Simulation summary

At the r²SCAN level, Nb2Ru3Ge2 (R3m, rhombohedral) (at 600 K) shows a lattice thermal conductivity within one 100 nm grain (a) of 5.5 W/(m K), a lattice thermal conductivity within one 100 nm grain (b) of 5.5 W/(m K) and a lattice thermal conductivity within one 100 nm grain (c) of 4.5 W/(m K).